Si-terminated NiSi2(111) with one Si atom in the surface plane replaced by Ir (Ir displaced from the lattice site after relaxation) was studied in rev-vdW-DF2, where its height h of Ir above the top atoms of the bare surface equals -2.22 Å, its off-center displacement of Ir equals 2.22 Å, its closest iridium–silicon contact distance equals 2.49 Å, its closest iridium–nickel contact distance equals 2.71 Å, its partial charge on Ir from Bader analysis equals -1.09 e and its maximum host-atom displacement equals 0.25 Å.
Within rev-vdW-DF2, Ir in place of one Rh atom 2.2 Å below the Rh(111) surface is found to have a height h of Ir above the top atoms of the bare surface of -2.14 Å, an off-center displacement of Ir of 0.01 Å, a closest iridium–rhodium contact distance of 2.65 Å, a partial charge on Ir from Bader analysis of -0.06 e and a maximum host-atom displacement of 0.01 Å.